{"formula": "Sc4GaBiN", "sg": "Cmcm", "xc": "r²SCAN", "magnetic moment [Bohr magnetons per atom]": 0.1}
{"formula": "scheelite-type EuO4W", "xc": "r2SCAN shifted to the HSE06 gap", "n(E ⊥ c) at 589 nm": 2.02, "c-axis refractive index at 589 nm": 2.54}
{"formula": "quadruple perovskite Cu3LaMn4O12", "xc": "r2SCAN+U", "bulk elastic modulus [GPa]": 211}
{"formula": "La2Zn", "sg": "Pnma", "xc": "r²SCAN", "principal component of the electric field gradient at the zinc site [×10²¹ V/m²]": 1.57, "η of the EFG at Zn": 0.05, "magnitude of CQ(Zn) [MHz]": 4.63, "frequency of the uppermost Zn NQR line [MHz]": 1.39}